## FeLaCsO3 [P63/mmc]
r²SCAN+U results
computed Eg: 3.47 eV

## CrRbI3 [P-1]
r²SCAN+U+rVV10 results
maximum local magnetic moment: 3.74 μB
magnetization: 0.00 T
E(lowest non-FM order) − E(FM): -1 meV per magnetic atom

## CoP2 [P21/c]
derived from the RPA on formation and cohesion (on PBEsol's orbitals) results
E_form(RPA) of the compound, normalized to one P atom: -0.78 eV

## Hf2Ba3O7 [I4/mmm]
DFT (r2SCAN) results
net spin moment: 0.00 Bohr magnetons per atom